First-principles data

With WC, we obtain for the (11-20) surface of MgBe2P2 (P-3m1) (9.1 Å film) (remark: doubtful: it includes the strain energy of another functional's geometry) a surface energy γ of 1.17 J/m². With PET-MAD-S 1.6 (machine-learned potential), we obtain for trigonal BaCaZn2Sn2(11-20) (P-3m1, no. 164) (slab thickness = 7.0 Å) a surface energy γ of 0.84 J/m². Calculations on tetragonal Zn2GeTe4(101) (I-42m, no. 121) (slab thickness = 10.6 Å) with GGA-PBEsol yield a surface energy γ of 0.30 J/m². With MACE-MPA-0+D3(BJ) (machine-learned potential), we obtain for monoclinic BaPdO3(010) (C2/m, no. 12) (slab thickness = 5.6 Å) a surface energy γ of 0.91 J/m². Calculations on the (100) surface of La2ScGe2 (P4/mbm) (14.9 Å film) with GGA-PBEsol yield a surface energy γ of 1.34 J/m². With SOGGA, we obtain for hexagonal Mg3YCu3(0001) (P6_3/m, no. 176) (slab thickness = 8.7 Å) (remark: doubtful: it includes the strain energy of another functional's geometry) a surface energy γ of 1.12 J/m². Calculations on tetragonal CaMgIn(001) (P4/nmm, no. 129) (slab thickness = 16.4 Å) with mBEEF (remark: doubtful: it includes the strain energy of another functional's geometry) yield a surface energy γ of 0.49 J/m². With SevenNet-l3i5 (machine-learned potential), we obtain for monoclinic TiAgIn(001) (C2/m, no. 12) (slab thickness = 9.6 Å) (remark: doubtful: a label or description may not fit the structure that was computed) a surface energy γ of 0.82 J/m². Calculations on hexagonal LaScO3(11-20) (P-6m2, no. 187) (slab thickness = 11.9 Å) with HSE06 hybrid DFT yield a surface energy γ of 1.70 J/m². With r2SCAN+SOC, we obtain for tetragonal BaMgPt2Al(100) (I-4m2, no. 119) (slab thickness = 6.4 Å) (remark: doubtful: it includes the strain energy of another functional's geometry) a surface energy γ of 1.01 J/m². Calculations on monoclinic Li2CaBr4(110) (C2/m, no. 12) (slab thickness = 16.2 Å) with r2SCAN meta-GGA yield a surface energy γ of 0.26 J/m². With N12, we obtain for the (11-20) surface of KLiTlSb (R3m) (7.1 Å film) (remark: doubtful: it includes the strain energy of another functional's geometry) a surface energy γ of 0.30 J/m². With r2SCAN meta-GGA, we obtain for the (110) surface of AgSn4Se5 (I4/m) (19.6 Å film) a surface energy γ of 0.26 J/m². Calculations on monoclinic CaLaAgSe3(001) (P2_1/m, no. 11) (slab thickness = 17.9 Å) with DFT-LDA (remark: doubtful: it includes the strain energy of another functional's geometry) yield a surface energy γ of 0.50 J/m². With HSE06 hybrid DFT, we obtain for tetragonal Zr2InAl(100) (I-4m2, no. 119) (slab thickness = 4.1 Å) (remark: doubtful: it includes the strain energy of another functional's geometry) a surface energy γ of 1.65 J/m². With r2SCAN meta-GGA, we obtain for the (110) surface of ScHfCuGa (F-43m) (6.9 Å film) a surface energy γ of 1.51 J/m². Calculations on the (101) surface of NiAlNO (P4/nmm) (9.4 Å film) with HSE06 hybrid DFT (remark: doubtful: it includes the strain energy of another functional's geometry) yield a surface energy γ of 0.65 J/m². With DFT-LDA, we obtain for monoclinic MgHgO2(001) (C2/c, no. 15) (slab thickness = 5.3 Å) (remark: doubtful: it includes the strain energy of another functional's geometry) a surface energy γ of 0.49 J/m². With MACE-MPA-0 (machine-learned potential), we obtain for tetragonal MnFe2PdNi2(110) (P4mm, no. 99) (slab thickness = 3.7 Å) a surface energy γ of 1.70 J/m². With GGA-PBEsol, we obtain for the (110) surface of Ta2MnFe (P4/mmm) (8.6 Å film) a surface energy γ of 2.82 J/m². Calculations on tetragonal Ag3Cu2(110) (I4/mmm, no. 139) (slab thickness = 7.9 Å) with r2SCAN+D4 yield a surface energy γ of 1.40 J/m². Calculations on orthorhombic TaWMo2(100) (Immm, no. 71) (slab thickness = 11.1 Å) with DFT-LDA (remark: doubtful: it includes the strain energy of another functional's geometry) yield a surface energy γ of 4.02 J/m². Calculations on the (010) surface of Cu2HgGeSSe3 (Cm) (4.0 Å film) with PET-MAD-S 1.6 (machine-learned potential) yield a surface energy γ of 0.42 J/m². With GGA-PBEsol, we obtain for tetragonal Fe2CoB2(101) (P4/mbm, no. 127) (slab thickness = 3.8 Å) a surface energy γ of 3.26 J/m². Calculations on hexagonal ScAgSn(10-10) (P6_3mc, no. 186) (slab thickness = 15.8 Å) with GGA-PBEsol yield a surface energy γ of 1.45 J/m². Calculations on orthorhombic CaMg5Ag2(100) (Immm, no. 71) (slab thickness = 9.0 Å) with AM05 (remark: doubtful: it includes the strain energy of another functional's geometry) yield a surface energy γ of 0.91 J/m². Calculations on the (100) surface of La3Zn2Ga (Cmmm) (10.5 Å film) with HSE06 hybrid DFT (remark: doubtful: it includes the strain energy of another functional's geometry) yield a surface energy γ of 0.78 J/m². Calculations on trigonal HfNiAuAl(10-10) (P-3m1, no. 164) (slab thickness = 11.0 Å) with GGA-PBEsol yield a surface energy γ of 2.34 J/m². Calculations on the (10-10) surface of Y2ZrRh3 (P-3m1) (16.3 Å film) with GGA-PBEsol yield a surface energy γ of 1.45 J/m². Calculations on trigonal Sr2CaAg3(10-10) (P-3m1, no. 164) (slab thickness = 9.3 Å) with GGA-PBEsol yield a surface energy γ of 0.66 J/m². Calculations on tetragonal Sc2N(001) (I4_1/amd, no. 141) (slab thickness = 7.1 Å) with SCAN+rVV10 (remark: doubtful: it includes the strain energy of another functional's geometry) yield a surface energy γ of 1.48 J/m². With PBEsol+SOC, we obtain for the (111) surface of UAl3 (Pm-3m) (12.2 Å film) (remark: not the ground state; doubtful) a surface energy γ of 1.67 J/m².